Simulation summary

With DFT (r2SCAN), we obtain for FeV₃Nb₂ (P6₃/mmc, no. 194) a magnetisation μ_0M of 0.11 T and a spin polarization of the density of states at the Fermi level of 30 %.
With DFT (r2SCAN), we obtain for AgRb₂F₄ (I4/mmm, no. 139) a magnetisation μ_0M of 0.087 T and a spin polarization of the density of states at the Fermi level of -72 %.